DFT results

| Crystal | Case | Method | Remark | Result |
|---|---|---|---|---|
| Sn-substituted Pca2₁ ZrO$_{2}$, 12.5% of cation sites | 0 GPa, one Zr$_{28}$Sn$_{4}$O$_{64}$ quasirandom supercell, lowest of the unconstrained ferroelectric switching paths found, 32 formula units | HSE06 on r2SCAN+rVV10 geometries | the saddle is unconfirmed | theoretical bandgap (at the transition state) 5.53 eV |
| a 3-layer stack of MoSe2 in AbA BaB AbA stacking | sites lettered from the bottom, anions in capitals | HSE06 on r2SCAN+rVV10 geometries | not checked against measurements | theoretical bandgap 1.61 eV |